Simulation summary

According to DFT-r2SCAN, CsNiRhCl<sub>6</sub> (space group P-31m) ([11-20], [1-100] shear strain component = +4.5%) has a net moment of 0.22 μB/atom. According to DFT (LDA), MoNi<sub>3</sub>Cu<sub>4</sub> (space group P-4m2) has a net moment of 0.00 μB/atom. At the HSE12s level, Mo2NbVSe8 (space group Pmm2) shows a net moment of 0.16 μB/atom. At the DFT-PBEsol level, CaCo<sub>3</sub>SiGe<sub>3</sub>O<sub>12</sub> (space group R-3) shows a net moment of 0.45 μB/atom. According to DFT-PBEsol, Ni2ZrSnO6 (space group R3) (spins ferromagnetic) has a net moment of 0.40 μB/atom. At the DFT-r2SCAN level, Rh<sub>3</sub>Co<sub>4</sub>Ni (space group Pm) shows a net moment of 1.37 μB/atom. At the TPSS level, MnIn2SnO6 (space group R3) (+3% biaxial strain in the (10-10) plane) shows a net moment of 0.50 μB/atom. According to rVV10, CoFe<sub>7</sub> (space group Fm-3m) (in the CoCu<sub>7</sub> lattice) has a net moment of 2.45 μB/atom. At the WC level, Zn<sub>2</sub>VSe<sub>4</sub> (space group I-4) shows a net moment of 0.14 μB/atom. According to DFT-HSE06, TaCr<sub>3</sub>S<sub>8</sub> (space group R-3m) (120-degree spin ordering) has a net moment of 0.00 μB/atom. According to TASK, ReMo<sub>2</sub>Se<sub>4</sub>Te<sub>2</sub> (space group P3m1) has a net moment of 0.10 μB/atom. At the SCAN+rVV10 level, TaNbRuCo<sub>3</sub> (space group R3m) (remark: doubtful) shows a net moment of 0.81 μB/atom. At the vdW-DF level, MnNi<sub>2</sub>As (space group P4/mmm) (under biaxial strain of -2.4% in the (001) plane) shows a net moment of 0.00 μB/atom. According to DFT-PBEsol, ZrTa<sub>2</sub>Fe<sub>3</sub> (space group P4/mmm) (under biaxial strain of -1.2% in the (001) plane) has a net moment of 0.31 μB/atom. According to DFT-r2SCAN, an isolated sheet of TiCl<sub>3</sub> (titanium trichloride) (uniaxial strain of +2% parallel to the shortest primitive vector) has a net moment of 0.25 μB/atom. According to rev-vdW-DF2+U+SOC, an isolated sheet of AmOCl (americium oxychloride) has a net moment of 1.89 μB/atom. According to PBEsol+U, wolframite-type MnMoO4 (space group P2/c) (-2.25% biaxial strain in the (001) plane) has a net moment of 0.83 μB/atom. According to PBEsol+SOC, CoPt (space group Pmma) (at 20 gigapascals) has a net moment of 1.09 μB/atom. As measured, CoPt (CuAu type, P4/mmm) at ambient pressure has a saturation moment per atom of 1 μB (0 K, ordered state). At the DFT-r2SCAN level, MnCr<sub>4</sub>Ir<sub>4</sub> (space group Imm2) (remark: not the ground state; doubtful) shows a net moment of 0.80 μB/atom. At the DFT (LDA) level, MgMn<sub>2</sub>O<sub>4</sub> (magnesium manganite) (space group R3m) (remark: not the ground state) shows a net moment of 0.96 μB/atom. Measurements on MgMn2O4 (phase not stated) find a saturation moment per atom of 0.029 μB (4.2 K, approximate). According to vdW-DF-cx, Na2CdMnCl6 (space group R3) has a net moment of 0.50 μB/atom. At the PBEsol+SOC level, ErTlS<sub>2</sub> (space group R-3m) shows a net moment of 0.68 μB/atom. At the vdW-DF-C09 level, MoCu<sub>3</sub>Co<sub>2</sub> (space group P-6m2) shows a net moment of 0.55 μB/atom. According to HSEsol, Co<sub>5</sub>Ni (space group Cmmm) ([100] axis strained uniaxially by +0.8%) has a net moment of 1.72 μB/atom.